interstitial H near the interface of GeO2 on Ge(001), 1.9 Å into the amorphous GeO2 from interface 2, bonded to 1 O at charge +1, bonded to 1 Ge at charge -1
functional: DFT (r2SCAN)
remark: one site in one model; shallow levels aren't counted
stable charge across the gap of Ge: 1 e